DFT results

Q: What does r2SCAN give for LiAgIn2Se3Te (space group P1)?
A: The mean electron mass is 0.15 m_e.

Q: What does r2SCAN give for Be4SeTe3 (space group P-4m2) (remark: without LO-TO splitting)?
A: The top optical phonon is 552 cm-1.

Q: What does PBEsol give for AuPd2Sc (space group P4/mmm)?
A: The resistivity times mean free path, ρλ (mean over directions) is 42.03 10⁻¹⁶ Ω m², the resistivity times mean free path, ρλ (in the basal plane) is 43.32 10⁻¹⁶ Ω m², the resistivity times mean free path, ρλ (along c) is 39.69 10⁻¹⁶ Ω m², the Poisson's ratio (Hill average) is 0.309, the longitudinal speed of sound in a polycrystal is 4.741 km/s and the transverse speed of sound in a polycrystal is 2.494 km/s.

Q: What does PBEsol give for BiF2O2Y (space group P-4m2)?
A: The calculated band gap is 2.2 eV.

Task: estimate the HSE03 result for Co2GaY3 (space group P4/mmm).
Answer: lowest optical phonon at the zone centre (negative if imaginary) 83.21 cm⁻¹

Q: What does r2SCAN+rVV10 give for Ge2MnSe4 (space group R-3m)?
A: The volume is 22 Å³/atom.

Q: What does r2SCAN give for Lu3HfPd4 (space group Cm) (+0.8% uniaxial strain along [001])?
A: The lattice constant a is 7.046 Å, the lattice constant b is 8.972 Å, the lattice constant c is 5.416 Å, the density is 11.62 g/cm³, the mean distance to the nearest neighbour is 2.784 Å and the shortest distance from Lu to its first shell of neighbours is 2.779 Å.

Task: estimate the DSH result for tetragonal PbTiO3 (space group P4mm) (-3.6% uniaxial strain along [100]).
Answer: calculated band gap 3.7 eV

Q: What does SevenNet-l3i5 (machine-learned potential) give for inverse Heusler Mn2RuSn (space group F-43m)?
A: The lowest optical phonon at the zone centre (negative if imaginary) is 140.0 cm⁻¹.

Q: What does PBEsol give for AlO4Ta (space group I41/a)?
A: The lowest optical phonon at the zone centre (negative if imaginary) is 166.5 cm⁻¹, the mean electronic relative permittivity is 5.071, the long-wavelength refractive index (mean over directions) is 2.252 and the birefringence (extraordinary less ordinary index) is 0.016.

Q: What does HSE06 give for InNbO4 (space group Pnc2) (+2.4% biaxial strain in the (001) plane)?
A: The calculated smallest direct gap is 4.659 eV.

Task: estimate the rev-vdW-DF2 result for PtCu3 (space group Pm-3m).
Answer: volume 13 Å³/atom

Task: estimate the r2SCAN result for Cs2GaI5K2 (space group C2).
Answer: mean electronic relative permittivity 3.069 and long-wavelength refractive index (mean over directions) 1.752

Task: estimate the r2SCAN result for SrCuAgSnSSe3 (space group P1).
Answer: mean electron mass 0.33 m_e

Task: estimate the HISS result for FeIr7 (space group Fm-3m) (under an applied pressure of 10 GPa) (remark: not the ground state; doubtful).
Answer: density of states within about 0.2 eV of the Fermi level 0.548 states/eV per atom

Q: What does SevenNet-0 (machine-learned potential) give for CuGaAl (space group F-43m)?
A: The lowest optical phonon at the zone centre (negative if imaginary) is 179.6 cm⁻¹.

Q: What does HSE06 give for Au3Si (space group Pmm2)?
A: The volume is 17 Å³/atom.

Q: What does r2SCAN give for Sr2ZnNAs (space group P21/m)?
A: The hole mass (harmonic mean over directions) is 0.247 m_e.

Q: What does BEEF-vdW give for Ir2RhV (space group P4/mmm) (biaxially strained by +1% in the (110) plane)?
A: The lowest optical phonon at the zone centre (negative if imaginary) is 102.3 cm⁻¹.

Task: estimate the PBEsol result for BeSe3Te2Zn4 (space group Imm2) (uniaxial strain ∥ [010]: -1%).
Answer: lowest optical phonon at the zone centre (negative if imaginary) 44.45 cm⁻¹

Task: estimate the LDA result for Mg2SO (space group Cmmm) (+5.4% shear strain between [010] and [100]).
Answer: static permittivity 7

Q: What does r2SCAN+D3(BJ)-ATM give for AgSSeY (space group Cmm2)?
A: The lowest optical phonon at the zone centre (negative if imaginary) is 34.58 cm⁻¹, the mean electronic relative permittivity is 7.529 and the long-wavelength refractive index (mean over directions) is 2.744.

Q: What does r2SCAN give for F6HgRbSc (space group P312) (uniaxial strain ∥ [11-20]: +1.2%)?
A: The volume is 19 Å³/atom.

Task: estimate the HSE06 result for CN2Ni (space group P-6m2) (under an applied pressure of 8 GPa).
Answer: largest spin moment on one atom 1.527 μB